Calculated properties

At the DFT-PBEsol level, chalcopyrite copper aluminium disulphide shows an electron band mass of 0.20 m0. Experiment gives it an electron mass of 0.12 m_e (single crystal, exciton reflectivity analysis). At the mBJ level, MgSnZn₂O₄ (space group P-42m) (-0.8% uniaxial strain along [001]) shows an electron band mass of 0.63 m0.